| Crystal | System | Theory | Remark | BE(Hf 4f7/2) relative to E_vac of the surface prior to adsorption (single-line experimental calibration) [eV] |
|---|---|---|---|---|
| amorphous HfO2 with 6.7 F per nm² | surface Hf atom (bonded to 3 O and 3 F, and to C of the adsorbate; 2.7 Å below the adsorbate-free surface's top heavy atom) beside intact adsorbed CO, coverage 0.84 per nm² | PBEsol ΔSCF on r²SCAN+rVV10 geometries | its lab check passed, but had no case like this; one small patch, and a learned potential made the glass; the surface is metastable, as it has a lower form; its calibration, in a metal, may not carry over; less sure for a transition metal in a compound | 22.28 |